Calculated properties

[DFT (LDA)] Co2B (I4/mcm), Cl substituting for B, 1 in 8: density of states within about 0.4 eV of the Fermi level = 1.131 states/eV per atom, spin polarisation near the Fermi level = -49.05 %, net spin moment of the cell = 14.17 μB, largest spin moment on one atom = 0.935 μB
[DFT (PBEsol)] trigonal GaAlNAs (P3m1, No. 156), carbon replacing nitrogen (1-fold site), 25% C substitution: density of states within about 0.4 eV of the Fermi level = 0.153 states/eV per atom
[MS2] cubic Li3Au (Fm-3m, No. 225), neutral lithium on the gold site, calculated in a cell of 32 atoms: density of states within about 0.4 eV of the Fermi level = 0.339 states/eV per atom
[DFT (LDA)] TiZrCN (R3m): density of states within about 0.4 eV of the Fermi level = 0.302 states/eV per atom